DFT results

- C16H14CuN8 in P21/c, No. 14: r²SCAN+rVV10 average volume of copper atoms by Bader partitioning 11.5 Å³, average volume of carbon atoms by Bader partitioning 9.3 Å³, average volume of nitrogen atoms by Bader partitioning 13.5 Å³, average volume of hydrogen atoms by Bader partitioning 5.9 Å³
- HgCd4Po5 in R3m, No. 160: r²SCAN+rVV10 average volume of mercury atoms by Bader partitioning 32.4 Å³, average volume of cadmium atoms by Bader partitioning 26.9 Å³, average volume of polonium atoms by Bader partitioning 47.6 Å³
- GdMg3 in Fm-3m, No. 225: r2SCAN average volume of gadolinium atoms by Bader partitioning 28.6 Å³, average volume of magnesium atoms by Bader partitioning 23.3 Å³
- HgI2Cl8 in C2/c: r²SCAN+rVV10 average volume of mercury atoms by Bader partitioning 20.7 Å³, average volume of iodine atoms by Bader partitioning 26.2 Å³, average volume of chlorine atoms by Bader partitioning 30.9 Å³
- SrZnSi in C2/m: r2SCAN average volume of strontium atoms by Bader partitioning 19.0 Å³, average volume of zinc atoms by Bader partitioning 20.7 Å³, average volume of silicon atoms by Bader partitioning 26.3 Å³
- orthorhombic Li2NiO2: r²SCAN+U average volume of lithium atoms by Bader partitioning 2.9 Å³, average volume of nickel atoms by Bader partitioning 13.3 Å³, average volume of oxygen atoms by Bader partitioning 13.5 Å³
- TaNi2Pt in I-4m2, No. 119: r2SCAN average volume of tantalum atoms by Bader partitioning 12.2 Å³, average volume of nickel atoms by Bader partitioning 11.4 Å³, average volume of platinum atoms by Bader partitioning 18.0 Å³
- Ba4La3YTe8 in R-3m, No. 166: r²SCAN+rVV10 average volume of barium atoms by Bader partitioning 29.3 Å³, average volume of lanthanum atoms by Bader partitioning 25.0 Å³, average volume of yttrium atoms by Bader partitioning 18.2 Å³, average volume of tellurium atoms by Bader partitioning 47.6 Å³
- Pt2AuGa4 in C2/m, No. 12: r2SCAN average volume of platinum atoms by Bader partitioning 22.6 Å³, average volume of gold atoms by Bader partitioning 23.0 Å³, average volume of gallium atoms by Bader partitioning 13.8 Å³
- Sr2FeO4 in P21/c, No. 14: r²SCAN+U average volume of strontium atoms by Bader partitioning 16.7 Å³, average volume of iron atoms by Bader partitioning 8.9 Å³, average volume of oxygen atoms by Bader partitioning 15.6 Å³
- Na5Co3F12 in P-62m, No. 189: r²SCAN+U average volume of sodium atoms by Bader partitioning 8.0 Å³, average volume of cobalt atoms by Bader partitioning 8.6 Å³, average volume of fluorine atoms by Bader partitioning 14.1 Å³
- Sc2Mo3O12 in Pbcn: r2SCAN average volume of scandium atoms by Bader partitioning 8.4 Å³, average volume of molybdenum atoms by Bader partitioning 11.5 Å³, average volume of oxygen atoms by Bader partitioning 18.7 Å³
- La2Cu2I in P-6m2, No. 187: r²SCAN+rVV10 average volume of lanthanum atoms by Bader partitioning 25.7 Å³, average volume of copper atoms by Bader partitioning 20.1 Å³, average volume of iodine atoms by Bader partitioning 43.8 Å³
- Tl2MnCl6 in Fm-3m, No. 225: r²SCAN+U+rVV10 average volume of thallium atoms by Bader partitioning 28.4 Å³, average volume of manganese atoms by Bader partitioning 8.2 Å³, average volume of chlorine atoms by Bader partitioning 26.3 Å³
- Sr2Ag7Al3 in P2/m, No. 10: r2SCAN average volume of strontium atoms by Bader partitioning 19.4 Å³, average volume of silver atoms by Bader partitioning 23.3 Å³, average volume of aluminum atoms by Bader partitioning 16.0 Å³
- ScHf2Al3 in Imma: r2SCAN average volume of scandium atoms by Bader partitioning 12.4 Å³, average volume of hafnium atoms by Bader partitioning 18.4 Å³, average volume of aluminum atoms by Bader partitioning 21.2 Å³